We ran PBEsol ΔSCF on r²SCAN+rVV10 geometries on a surface Hf atom (bonded to 5 O and H, and to C of the adsorbate; 0.8 Å below the adsorbate-free surface's top heavy atom) beside intact adsorbed GaMe3 on bare m-HfO2(001) surface (adsorbed at an areal density of 0.95/nm²) (remark: its lab check passed, but had no case like this; the surface is metastable, as it has a lower form; less sure for a transition metal in a compound) and found that its XPS chemical shift of Hf 4f7/2 from the substrate component is 0.03 eV.